| Crystal | Space group | Case | Method | Remark | Result |
|---|---|---|---|---|---|
| amorphous HfO2 between TiN(001) electrodes with 5.2 more O per nm² | - | O atom (bonded to 1 Ti at 1.90 Å and 2 Hf at 1.98 to 2.38 Å; 3.0 Å from the defect's centre; 2.3 Å into the amorphous HfO2 from the electrode's outer plane) at interstitial Cl (2.3 Å into the amorphous HfO2 from the electrode's outer plane) in a stack | LAK ΔSCF on r²SCAN geometries | atoms' shifts narrowly missed their lab check; one small model of the interface; the stack has a lower, rebuilt form; includes a wider rearrangement of the stack | O 1s chemical shift relative to the same atom in the absence of the defect -0.52 eV |
| uncovered (111) face of rhodium | - | O atom (bonded to 3 Rh of the surface; one of 2 alike) of the adsorbed product of the step O2 → O* + O* (O2 dissociates at its O-O bond), coverage 1.01 per nm² | RPBE ΔSCF on r²SCAN+rVV10 geometries | not checked against measurements; the product may have lower forms | ΔE_B(O 1s) relative to O bound to 2 H in H₂O(g), with the adsorbate-free work function φ added to the Fermi-referenced E_B -5.01 eV |
| anatase TiO₂ | I4₁/amd, No. 141 | O-site vacancy, charge +2, atom: O with 3 Ti at 1.83 to 2.05 Å, 2.4 Å from the defect | PBEsol ΔSCF on r²SCAN geometries | such values missed their lab check | O 1s core-level shift relative to the perfect crystal 0.71 eV |
| amorphous InGaZnO4 of low density (4.75 g/cm³) | - | O atom (of a hydroxyl; neighbours Zn at 2.12 Å (which has 4 O), Zn at 2.13 Å (4 O), In at 2.21 Å (6 O); H at 0.996 Å; 1.0 Å from the defect) at interstitial H (charge +1; as a hydroxyl; nearest metals Zn at 2.5 Å, In at 2.6 Å, Zn at 2.6 Å, In at 2.8 Å and In at 3.0 Å) | HSE06 ΔSCF on r²SCAN geometries | a learned potential made the glass; without the cell's charged background, about 0.2 eV higher per unit of positive charge | core-electron binding energy shift ΔCEBE of O 1s from the O mean in the defect-free film 1.95 eV |